DFT results

crystal	system	method	remark	threshold recoil energy Eth [eV]	ratio of the recoil energy threshold to the removal energy with atoms held fixed
H/Si(111) (initially one H atop each surface Si) with 2.6 × 10¹⁴ cm⁻² of added HCl	recoil ejection of H from the surface, kick along the outward normal to the H atom, which has 1 H-Si bond to the surface and lies 0.70 Å below the highest atom, 1.15 nm² cell at 0 K	r²SCAN molecular dynamics	this method missed its lab check on differences between elements' cohesive energies	3.68	1.02
α-cristobalite SiO2(101) with 4.9 Si-H per nm²	recoil ejection of SiH from the surface, kick along the outward normal to the group SiH as a whole, which has 3 Si-O bonds to the surface and whose Si lies 1.35 Å below the highest atom, 1.63 nm² cell at 0 K	r²SCAN molecular dynamics	not checked against measurements	22.5	1.38